First-principles data

compound & space group & method & theoretical fundamental gap from G0W0 without electron–hole interaction [eV] \\
\hline
Al$_2$InN$_3$ & No. 36 & G0W0 from r²SCAN, before the exciton & 3.91 \\